compound; space group; system; method; result
diamond cubic Si; Fd-3m; Ir on Si's site, charge 0, spin 1/2, about C3v symmetry, nucleus: Si with 4 Si at 2.35 to 2.36 Å, 3.95 Å from the atom with the most spin, mean of 3 alike; r2SCAN on HSE06 geometries; site spin magnetisation (Voronoi-cell integration) 0.045 electrons
3C-SiC; F-43m; O on C's site next to a vacancy of C, 3C polytype, charge +1, spin 1/2, about Cs symmetry, nucleus: Si with 2 C at 2.02 Å and 3 Si at 2.35 to 2.63 Å, 2.63 Å from the atom with the most spin; HSE06; "site spin magnetisation (Voronoi-cell integration) 0.101 electrons; s contribution to the site's PAW-sphere spin magnetisation -0.010 electrons; d-orbital spin population in the atom's PAW sphere 0.030 electrons"